Simulation summary

At the r²SCAN level, Ru segregated at the Σ9 (114)[11̄0] symmetric tilt grain boundary in fcc Cu (substituting for Cu 1.0 Å from the boundary plane, one solute atom per 1.08 nm²) (remark: this method missed its lab check) shows a ΔE_seg (bulk Cu substitutional reference, negative = exothermic segregation) of 0.05 eV.
According to r²SCAN, sodium at the coincidence-lattice interface of copper (111) with the (0001) face of β-phase Si₃N₄ (most stable interstitial site, one solute atom per 0.50 nm², matched at 9:1 surface cells, rotated by 0°, Si3N4 strained by -0.3% and -0.3%) (remark: not checked against measurements; an idealized interface, with no sites tried inside the Si3N4) has a ΔE_seg (bulk Cu substitutional reference, negative = exothermic segregation) of -0.31 eV.
According to RPBE, Zr at the Cu/rock-salt TaN coincidence interface (Cu(111) ∥ TaN(111), Ta-terminated) (one solute atom per 0.72 nm², matched at 13:9 surface cells, rotated by 13.9°, TaN strained by -2.3% and -2.3%) (remark: not checked against measurements; an idealized interface, with no sites tried inside the TaN; the partner has distorted) has a min E_seg vs. substitutional solute in bulk Cu (E_seg < 0: segregation favored) of -0.48 eV.
According to GGA-PBEsol, Bi at the Cu(111)/3C-SiC(111) coincidence interface with Si-terminated SiC (one solute atom per 0.72 nm², matched at 13:9 surface cells, rotated by 13.9°, SiC strained by -1.4% and -1.4%) (remark: not checked against measurements; an idealized interface, with no sites tried inside the SiC) has a min E_seg vs. substitutional solute in bulk Cu (E_seg < 0: segregation favored) of -0.53 eV.
At the r²SCAN level, Ta at the coincidence interface of Cu(111) with O-terminated α-quartz SiO2(0001) (substituting for Cu 0.2 Å from the interface plane, one solute atom per 0.66 nm², matched at 4:1 surface cells, rotated by 0°, SiO2 strained by 2.8% and 2.8%) (remark: not checked against measurements; an idealized interface, with no sites tried inside the SiO2; may depend strongly on the coverage; the solute relaxes over 1 Å off that site) shows a ΔE_seg (bulk Cu substitutional reference, negative = exothermic segregation) of -1.66 eV.
According to r²SCAN, Pd segregated to the coincidence interface between Cu(111) and Al-terminated wurtzite AlN(0001) (one solute atom per 0.72 nm², matched at 13:9 surface cells, rotated by 13.9°, AlN strained by -2.2% and -2.2%) (remark: not checked against measurements; an idealized interface, with no sites tried inside the AlN) has a min E_seg vs. substitutional solute in bulk Cu (E_seg < 0: segregation favored) of -0.40 eV.
According to r²SCAN, Ga at the Cu(111)/TiN(111) coincidence interface with Ti-terminated TiN (most stable interstitial site, one solute atom per 0.66 nm², matched at 4:3 surface cells, rotated by 30°, TiN strained by -2.4% and -2.4%) (remark: not checked against measurements; an idealized interface, with no sites tried inside the TiN) has a ΔE_seg (bulk Cu substitutional reference, negative = exothermic segregation) of 0.72 eV.